Computed values

[r²SCAN+rVV10] initially clean, unterminated 4H-SiC(11-20) after adsorbing 22.4 nm⁻² of O, A = 1.07 nm² per surface cell (remark: a lower structure may exist; a rebuilt layer, which a real surface needn't reach; from a provisional projection): baseline mean ICOHP per surviving Si–C back bond, prior to modification, surface Si that goes on to bond 1 added O = -7.04 eV, final-state average ICOHP of the unbroken back bonds to C of surface Si atoms having 1 added O neighbours = -7.14 eV